DFT results

compound & case & theory & remark & result \\
\hline
amorphous Al2O3 film surface with an areal OH density of 7.2/nm² & reaction Mo(CO)6 → Mo(CO)5* + CO at a full inhibitor layer of methanethiol (bound by MeSH + OH* → CH3S* + H2O; 4.5 per nm²), less one molecule per cell,, in-plane cell area 1.11 nm², pressure of the gas 10 Pa & transition-state theory on rev-vdW-DF2//r²SCAN+rVV10 & not checked against measurements; from a constrained structure, not a true saddle; one patch of a glass that a learned potential made; the slab has a lower form; with estimated vibrations & log10(k/s⁻¹) from the adsorbed state at 250 °C -11.3 \\
SiOCH, modeled as methylated amorphous SiO2 with 2.8 Si-CH3 and 1.4 OH per nm² & reaction PhPO3H2 → C6H6O3P* + H* (by O-H scission, opening one of the surface's Si-O bonds; PhPO3H2 = phenylphosphonic acid), in-plane cell area 1.45 nm², pressure of the gas 10 Pa & transition-state theory on HSE06-D3(BJ)//r²SCAN+rVV10 & r2SCAN+rVV10 missed its lab check on sticking probabilities; a lower path may exist; one patch of a glass that a learned potential made; the slab may have a lower form; with estimated vibrations & log10(k/s⁻¹) from the adsorbed state at 250 °C -4.8 \\
amorphous Si3N4 with 4.3 NH2 and 4.3 NH per nm² & reaction N-[C3H7Cl2Si]* + MoCl5 → N-MoCl4* + [C3H7Cl2Si]Cl at a full inhibitor layer of trichloro(propyl)silane (bound by Si(nPr)Cl3 + H* → SiC3H7Cl2* + HCl; 2.6 per nm²), less one molecule per cell,, 1.16 nm² cell, gas at 10 Pa & transition-state theory on optB88-vdW//r²SCAN+rVV10 & not checked against measurements; from a constrained structure, not a true saddle; its edge-sharing tetrahedra may be unusually reactive; one patch of a glass that a learned potential made; the slab has a lower form; with estimated vibrations & log10(k/s⁻¹) from the adsorbed state at 400 °C -5.7 \\
amorphous HfO2 film surface with an areal OH density of 6.7/nm² & reaction O-H* + HfCp(NMe2)3 → O-Hf(C5H5)(NMe2)2* + HNMe2 (HfCp(NMe2)3 = (cyclopentadienyl)tris(dimethylamido)hafnium) at a full inhibitor layer of methanethiol (bound by MeSH + OH* → CH3S* + H2O; 3.3 per nm²), in-plane cell area 1.19 nm², pressure of the gas 10 Pa & transition-state theory on HSE06-D3(BJ)//r²SCAN+rVV10 & not checked against measurements; a spectator ligand has slipped on or left its metal; one patch of a glass that a learned potential made; the top may be a constrained point on the way into the layer; with estimated vibrations & log10(k/s⁻¹) from the adsorbed state at 250 °C -8.4 \\
pristine Ru(0001) & reaction RuO4 → RuO3* + O* at a full inhibitor layer of trimethylamine (bound by NMe3 → C3H8N* + ½ H2; 3.2 per nm²), in-plane cell area 1.57 nm², pressure of the gas 10 Pa & transition-state theory on optB88-vdW//r²SCAN+rVV10 & not checked against measurements; from a constrained structure, not a true saddle; with estimated vibrations & log10(k/s⁻¹) from the adsorbed state at 250 °C 12.8; base-10 logarithm of the reverse rate coefficient in s⁻¹ at 250 °C 9.1; log10 γ (γ = reaction probability per collision) at 250 °C 0.0 \\